HSE gives Er_W in monoclinic WO₃ (P2₁/c) (remark: the host's gap is unsure; 4f levels left out) a (+/0) defect level above the top of the valence band of 1.01 eV and a (+/0) defect level below the bottom of the conduction band of 2.16 eV. r²SCAN+rVV10 predicts that h-BN-like Zn₀.₆₇Mg₀.₃₃O with 8.33% La and 4.17% compensating vacancies on the cation sublattice, constrained to be planar (stress-free, one quasi-random Zn26Mg16La4O48 cell) (remark: not checked against measurements) has an a of 3.512 Å and a unit-cell edge c of 4.383 Å. r²SCAN-D4//ωB97X-D3(BJ) predicts that gaseous Cr(CO)4(PMe3) (name: tetracarbonyl(trimethylphosphine)chromium) (remark: not checked against measurements; the double hybrid and the other functionals disagree) has an IE_v of 7.39 eV and an EA_vert of 1.42 eV. LAK on r²SCAN geometries gives a Ga atom (bonded to 4 O; 3.62 Å from the defect) at interstitial H (charge +1; as a hydroxyl; nearest metals Ga at 2.4 Å, Zn at 2.5 Å, Zn at 2.5 Å, Zn at 2.7 Å and Zn at 2.7 Å) in a-GaZnO (Ga:Zn = 1:2) (remark: such values missed their lab check; a learned potential made the glass; includes a lasting rearrangement of the glass) a ⁷¹Ga quadrupole coupling constant (C_Q) of -21.1 MHz. optB86b-vdW on r²SCAN geometries predicts that Sbᵢ migration in trigonal Nb₂N (P3̄1m) (remark: not checked against measurements; a lower, disordered structure isn't counted) has an Em in the (001) plane of 0.68 eV, an activation energy for migration in three dimensions of 2.04 eV, a solution energy at the highest saddle point, relative to bulk Sb of 8.62 eV, an energy of the true interstitial relative to the lowest-energy configuration, in which it occupies a host site of 0.22 eV and an activation energy for migration as a true interstitial, with no stop on a host atom's site of 0.46 eV. optB86b-vdW gives a parallel-stacked GaTe bilayer (GaSe structure) along the AbbA BccB → AbbA CaaC sliding path (sites lettered from the bottom, anions in capitals) (remark: not checked against measurements; sensitive to the choice of valence shells) a binding energy between the layers of 18.31 meV/Å², a barrier height along the sliding path of 20.43 meV per unit cell, an energy barrier per unit area for interlayer sliding of 1.415 meV/Å² and an ideal interlayer shear strength of 302 MPa. HISS predicts that C on Si's site next to a vacancy of Si in 4H-SiC (P63mc) (on the hexagonal site of Si and the quasi-cubic site of Si, net spin 2 μB at charge -2 and 1 μB at charge -3) (remark: the spin is unsure; this method missed its lab check) has a (2-/3-) defect level above the top of the valence band of 3.13 eV and a (2-/3-) defect level below the bottom of the conduction band of 0.55 eV. HSE predicts that the Hᵢ-C_O complex in α-Al₂O₃ (R3̄c) (net spin 1 μB at charge +2 and 0 μB at charge +1, in a metastable form at charge +2) (remark: one charge is never the lowest (negative U)) has a (2+/+) defect level above the top of the valence band of 1.89 eV and a (2+/+) defect level below the bottom of the conduction band of 6.22 eV. RPBE-D3//r²SCAN+rVV10 predicts that BCl₃/α-cristobalite SiO₂(101) with 4.9 Si–H nm⁻² (coverage 0.61 per nm², intact) (remark: not checked against measurements) has an adsorption energy E_ads (negative = exothermic) of -0.30 eV. HISS predicts that the nitrogen vacancy with an added fluorine atom near the interface of SiO₂ deposited on the polar faces of GaN (5.9 Å into the GaN from interface 2, the N face, (000-1), of GaN against SiO2) (remark: one site in one model; not checked against measurements) has an Eb(F) at constant q = +2 (vs. free F atom, Eb > 0 means bound) of 6.49 eV, an Eb(F) at constant q = +1 (vs. free F atom, Eb > 0 means bound) of 3.84 eV, an Eb(F) at constant q = 0 (vs. free F atom, Eb > 0 means bound) of 4.42 eV, a F removal energy referenced to the free atom at EF = (Ec + Ev)/2 of GaN (positive if bound) of 5.23 eV and a F binding energy Eb (free-atom reference, positive if bound, EF at the GaN CBM) of 3.96 eV. DD-PBE0 on HSE06 geometries predicts that the Liᵢ-Sr_Hf complex in baddeleyite-type HfO₂ (charge 0, spin 1/2, about C1 symmetry, nucleus: Li with 4 O at 1.83 to 2.01 Å and 3 Hf at 2.57 to 2.76 Å, part of the defect, 2.79 Å from the atom with the most spin) (remark: this charge is never the stable one) has an a_iso(⁷Li) of -1.80 MHz, an anisotropic ⁷Li hyperfine constant b (A∥ = a + 2b) of 1.63 MHz, a ⁷Li quadrupole coupling constant (QCC) of -0.25 MHz and an atomic spin population (Voronoi partitioning) of -0.004 electrons. HSE06 on r²SCAN+rVV10 geometries gives a bilayer of GaSe-type Ga2SSe (S-Ga-Ga-Se from the bottom) in AbbA CbbC stacking (sites lettered from the bottom, anions in capitals) (remark: not checked against measurements) a theoretical Eg of 2.6 eV.